[GGA-PBEsol] WMoCuAl5 (P4/mmm), neutral Cu-on-W antisite, 32-atom cell: mean density of states in a window of roughly ±0.4 eV centred on EF = 0.229 states/eV per atom
[PET-OMat-S (machine-learned potential)] YAgIn (I4mm), (110) surface, 9.9 Å film: surface energy σ = 0.66 J m-2
[GGA-PBEsol] Au2 Cu1 Sn3 (P-3m1): ΔHf = -0.18 eV atom⁻¹
[PBE+D3(BJ)] arsenic(III) selenide (R-3m), two-dimensional structure, 2L: calculated Eg (direct) = 0.559 eV; vs measured: bulk As2Se3 (phase not stated): smallest direct gap = 2.2 eV (single crystal, optical absorption and photoconduction)